Calculated properties

Calculations on a neutral As-on-S antisite in Y8GeAs4S3 [R-3m] (32-atom cell) with DFT (r2SCAN) yield a N(E) within ~0.4 eV of E_F of 0.192 states/eV per atom.
Calculations on hexagonal Ti3Pd3Ge2Si [P-62m] with PBEsol+DMFT yield a largest lasting magnetic moment of any d shell in the paramagnetic regime of 0.137 μB, a largest instantaneous d-shell magnetic moment of 1.643 μB and a quasiparticle mass enhancement of 1.178.
Calculations on phosphorus replacing nitrogen (site 3 of 4) in trigonal NbW4CN4 [P3m1] (8.33% P-doped) with DFT (r2SCAN) yield a N(E) within ~0.4 eV of E_F of 0.388 states/eV per atom.
With HISS, we obtain for the (100) surface of V7Mo2 [C2/m] (4.5 Å film) a N(E) within ~0.2 eV of E_F of 0.614 states/eV per atom.
With hybrid DFT (HSE06), we obtain for monoclinic Cs2KAu3C6 [C2/m] a computed energy gap of 2.96 eV.
With AM05, we obtain for the (10-11) surface of rhombohedral Cu3Si2 [R-3m] (9.3 Å thick film) a WF of 4.50 eV.
With PET-OMAD-S (machine-learned potential), we obtain for a neutral sulfur-on-mercury antisite defect in HgIn2S4 thiospinel (vs. pure elements, 28 atoms/cell) a formation energy of 1.69 eV.
Calculations on the (100) surface of monoclinic RbKSb2S4 [C2] (7.6 Å thick film) with HISS yield a computed direct band gap of 2.928 eV.